Simulation summary

TASK predicts that Al6Se5S in P3m1 (at 1 GPa) has a calculated smallest direct gap of 3.346 eV.
PBEsol gives ordered AlP0.5Sb0.5 in I-42d (uniaxially strained by -2.4% along [100]) a volume of 24.2 Å³/atom.
HSE12s gives Sn2AuCo9 in P-3m1 a net moment of 1.41 μB/atom.
PET-OMat-S (machine-learned potential) gives Sn4Ag3LiBa2 in P-4m2 (remark: without LO-TO splitting) a top optical phonon of 290 cm-1.